Calculated properties

One Xe atom in densified a-SiO₂ (at one cell's lowest site, centred 2.69 Å from the nearest atom of the undisturbed glass, closest contact Xe to O 3.01 Å, at rest) was studied in r²SCAN+rVV10 (remark: the glass is a bond-switching model), where its harmonic vibrational frequency of the guest's highest mode with the glass atoms frozen equals 100 cm^-1, its harmonic wavenumber ν̃ of the 2nd highest guest mode in a rigid glass matrix equals 100 cm^-1 and its 3rd highest harmonic frequency of the guest (host atoms fixed) equals 80 cm^-1.
One Ar atom in amorphous hydrogenated silicon carbonitride (a-SiCN:H) containing 21 at.% hydrogen (Si₄₆N₃₂C₂₆H₂₈ model) (at one cell's bottleneck, in a ring of 11 Si, 5 C and 6 N atoms, centred 1.69 Å from the nearest atom of the undisturbed glass, closest contact Ar to H 2.24 Å, at the transition state) was studied in r²SCAN+rVV10 (remark: the glass is a bond-switching model), where its harmonic vibrational frequency of the guest's highest mode with the glass atoms frozen equals 230 cm^-1 and its harmonic wavenumber ν̃ of the 2nd highest guest mode in a rigid glass matrix equals 70 cm^-1.
One NO molecule in organosilicate glass (SiCOH) with CH2 as a quarter of its bridges (modelled as Si32C16O48H32) (at one cell's bottleneck, in a ring of 10 Si, 3 C and 7 O atoms, centred 1.62 Å from the nearest atom of the undisturbed glass, closest contact O to H 2.10 Å, at the transition state) was studied in r²SCAN+rVV10 (remark: the glass is a bond-switching model; the search can miss sites where the gas takes an electron or reacts), where its harmonic vibrational frequency of the guest's highest mode with the glass atoms frozen equals 1940 cm^-1, its harmonic wavenumber ν̃ of the 2nd highest guest mode in a rigid glass matrix equals 290 cm^-1, its 3rd highest harmonic frequency of the guest (host atoms fixed) equals 240 cm^-1, its 4th highest harmonic eigenfrequency of the guest with the glass immobilised equals 150 cm^-1 and its 5th highest harmonic eigenfrequency of the guest with the glass immobilised equals 140 cm^-1.
Within r²SCAN+rVV10, one triplet O2 molecule in porous OSG (SiCOH) with CH3/Si = 2/3 (Si₂₇C₁₈O₄₅H₅₄ cell) (at one cell's lowest site, centred 2.64 Å from the nearest atom of the undisturbed glass, closest contact O to H 2.70 Å, at rest) (remark: the glass is a bond-switching model; the search can miss sites where the gas takes an electron or reacts) is found to have a harmonic vibrational frequency of the guest's highest mode with the glass atoms frozen of 1630 cm^-1, a harmonic wavenumber ν̃ of the 2nd highest guest mode in a rigid glass matrix of 100 cm^-1, a 3rd highest harmonic frequency of the guest (host atoms fixed) of 80 cm^-1, a 4th highest harmonic eigenfrequency of the guest with the glass immobilised of 70 cm^-1, a 5th highest harmonic eigenfrequency of the guest with the glass immobilised of 40 cm^-1 and a 6th highest harmonic eigenfrequency of the guest with the glass immobilised of 40 cm^-1.
Within r²SCAN+rVV10, one CO2 molecule in amorphous carbon-doped silicon oxide (SiCOH) with a methyl/Si molar ratio of unity (represented by Si₂₂C₂₂O₃₃H₆₆) (at one cell's bottleneck, centred 1.25 Å from the nearest atom of the undisturbed glass, closest contact O to H 2.51 Å, at the transition state) (remark: the glass is a bond-switching model; the gas only turns or shifts at the saddle; one of the path's saddles is unconfirmed, so the barrier may be too low) is found to have a 7th highest harmonic eigenfrequency of the guest with the glass immobilised of 90 cm^-1 and a 8th highest harmonic eigenfrequency of the guest with the glass immobilised of 80 cm^-1.